Simulation summary

crystal  symmetry  case  functional  work function [eV]
iron trigallide (FeGa$_{3}$)  P4$_{2}$/mnm, #136  (1 0 0)-oriented surface, top layer half a plane of Ga, then FeGa$_{2}$  r2SCAN meta-GGA  4.3